Calculated properties

| Crystal | Space group | System | Functional | Remark | Result |
|---|---|---|---|---|---|
| In2BSb3 | I-4m2 | - | SevenNet-l3i5 (machine-learned potential) | - | elastic constant C44 14.09 GPa; Poisson's ratio (Hill average) 0.378; Vickers hardness (empirical estimate) 1.853 GPa; longitudinal speed of sound in a polycrystal 3.321 km/s; transverse speed of sound in a polycrystal 1.470 km/s; elastic Debye temperature 159.8 K |
| Nb3GaC | Cmcm | - | DFT (LDA) | doubtful: it includes the strain energy of another functional's geometry | formation energy -0.56 eV per atom |
| Y3Sc7 | - | (100)-oriented film, ~8 Å slab cut parallel to {110} of the cubic parent structure, with Hf occupying the outermost Sc sites | rMS-RPBEl | - | work function 2.95 eV |
| FeIr2Rh | Pmm2 | (110) surface, 4.3 Å film | MACE-MPA-0 (machine-learned potential) | not the ground state | surface energy 2.14 J/m² |